{"formula": "hcp cobalt", "xc": "rSCAN", "magnetic moment [μB/atom]": 1.72, "measured": "saturation moment per atom = 1.7 μB (0 K)"}
{"formula": "Co2PtPd8", "sg": "C2/m", "xc": "PBEsol", "density of states within about 0.4 eV of the Fermi level [states/eV per atom]": 1.274, "spin polarisation near the Fermi level [%]": -36.63, "largest spin moment on one atom [μB]": 2.084}
{"formula": "lithium niobate-type magnesium metatitanate", "case": "+1% biaxial strain parallel to (0001)", "xc": "r2SCAN", "hole mass (harmonic mean over directions) [m_e]": 2.132, "energy relative to the unstrained cell [meV/atom]": 2.471, "mean in-plane stress, positive in tension [GPa]": 3.843}
{"formula": "silver aluminum diselenide", "sg": "P-4m2", "case": "+3% biaxial strain parallel to (001)", "xc": "PBEsol", "median energy of the optical transitions [eV]": 4.662, "energy relative to the unstrained cell [meV/atom]": 7.304, "mean in-plane stress, positive in tension [GPa]": 1.636}